First-principles data

Calculations on W_Ti in Sc2TiInO (space group P4/mmm) (1 in 6) with r2SCAN yield a substitution energy of 2.19 eV. With HSE06, we obtain for Cd_Al in Hf6PtAl2 (space group P-62m) (1 in 6) a substitution energy of 1.42 eV. Calculations on N_O in SrZnO2 (space group P3_121) (1 in 18) with SevenNet-0 (machine-learned potential) yield a substitution energy of 4.46 eV. Calculations on Be_Al in Ga3AlBAs5 (space group Imm2) (1 in 5) with PBEsol yield a substitution energy of 0.60 eV. With HSE06, we obtain for Al_Ge in C11b MoGe2 (1 in 18) a substitution energy of -0.46 eV. Calculations on C_P in Ta4CoP (space group I422) (1 in 4) with r2SCAN-L (remark: doubtful: it includes the strain energy of another functional's geometry) yield a substitution energy of 2.66 eV. Calculations on In substituting for B in BN (space group F-43m) (1 in 27) with SCAN+rVV10 yield a substitution energy of 10.51 eV. Calculations on Mg_Ag in AgCuGa4 (space group P4/mmm) (1 in 4) with PBEsol yield a substitution energy of 0.37 eV.